Computed values

Cl1 I1 In2 (space group Amm2) (+1.5% strain applied along the [010] axis) was studied in rev-vdW-DF2, where its unit cell dimension a equals 4.644 Å, its lattice parameter b equals 4.748 Å, its cell length c equals 12.28 Å, its mass density equals 4.810 g cm⁻³, its average nearest-neighbor distance equals 3.012 Å and its min. I–1NN distance equals 3.198 Å.
Within PBEsol, SnCdSeTe (space group P4mm) (remark: doubtful) is found to have an average DOS within approximately ±0.2 eV of the Fermi level of 0.225 states/eV per atom and a mean Fermi speed of 6.172 10⁵ m/s.
Within PBEsol, indium thallium gallium telluride (In$_2$TlGaTe$_4$) (space group I222) ((100) in-plane biaxial strain of -1.2%) is found to have an E$_{strain}$ of 1.716 meV per atom and an average in-plane normal stress (+ tensile, − compressive) of -0.657 GPa.
Within PBEsol, Ge1 O6 Si2 (space group C222) ((100) in-plane biaxial strain of -1.2%) is found to have a unit cell dimension a of 5.234 Å, a lattice parameter b of 8.974 Å, a cell length c of 5.627 Å, a mass density of 2.825 g cm⁻³, an average nearest-neighbor distance of 1.637 Å and a min. O–1NN distance of 1.621 Å.
Within EAM (force field), CoAu2Ag (space group C2/m) is found to have a bulk modulus B of 166 GPa.
Cl1 Cs1 F1 Rb1 (space group P4mm) (+1% strain applied along the [110] axis) was studied in PBE (remark: without LO-TO splitting), where its maximum zone-center phonon frequency (no LO-TO splitting) equals 170 1/cm.
Within GFN1-xTB (tight binding), C1 Si2 (space group P-3m1) (remark: doubtful: it relaxed to a cell whose proportions differ from the given one's by over 8%) is found to have an average volume per atom of 14.5 Å³/atom.
Within PBEsol, HfMoTiN3 (space group Imm2) is found to have an average DOS within approximately ±0.2 eV of the Fermi level of 0.399 states/eV per atom.
Within PBE, a freestanding sheet of CoCl$_2$ (cobalt dichloride) (uniaxially strained in-plane by +1%, normal to a shortest lattice vector) is found to have an electron affinity χ of 5.90 eV.
Within PBEsol, InGaAlSb3 (space group P3m1) is found to have a mass density of 5.180 g cm⁻³, an average nearest-neighbor distance of 2.684 Å, a unit cell dimension a of 4.431 Å, a cell length c of 10.88 Å and an average Sb-site bond length (4 nearest neighbors) of 2.716 Å.
Within PBE, Ge1 In1 Na1 S4 (space group P6$_3$) (at a pressure of 8 GPa) (remark: doubtful) is found to have a hole effective mass (harmonic mean over directions) of 1.199 m_0.
Within WC, a sheet of GeSnSe4 is found to have a calculated band gap of 0.21 eV.